Computed values

- C54 TiSi2 [Fddd], (001) surface, 12.8 Å film: GGA-PBEsol density of states within about 0.2 eV of the Fermi level 0.562 states/eV per atom
- trigonal ordered Si$_{0.5}$Ge$_{0.25}$Sn$_{0.25}$ [#156], (11$\bar{2}$0) surface, H-terminated 6.2 Å slab: HSE06 hybrid DFT calculated band gap 2.67 eV
- TiSiO4 [I-4m2], neutral Si-on-Ti antisite, under -1.5% of biaxial strain in the (001) plane (on the ordered crystal's own axes), 24-atom cell: r2SCAN meta-GGA calculated widest gap near the Fermi level 4.092 eV, calculated gap between filled and empty levels 4.092 eV
- orthorhombic Co$_{2}$Cu$_{2}$Al [#44], (1 1 0) surface, 8.3 Å thick layer: r2SCAN meta-GGA density of states within about 0.2 eV of the Fermi level 0.539 states/eV per atom, spin polarisation near the Fermi level -41.50 %, largest spin moment on one atom 1.865 μB